DFT results

With PBEsol on HSE06 geometries, we obtain for the V<sub>Al</sub>-Y<sub>Al</sub> associate in aluminum nitride (charge -1, spin 1, about Cs symmetry, nucleus: Al with 4 N at 1.86 to 1.89 Å, 1.86 Å from the atom with the most spin, mean of 2 alike) (remark: the isotropic part lacks core polarization) an isotropic ²⁷Al hyperfine coupling a of -11.5 MHz and an axial ²⁷Al hyperfine coupling b (A∥ = a + 2b) of 0.35 MHz.